We ran r2SCAN on molecular N2 trapped interstitially in an amorphous In/Ga/Zn oxide, In:Ga:Zn = 3:2:1 (q = 0, N2 molecule with no N–metal bonds) (remark: a learned potential made the glass) and found that its mean Bader atomic charge QB of the specified N atoms is -0.04 e.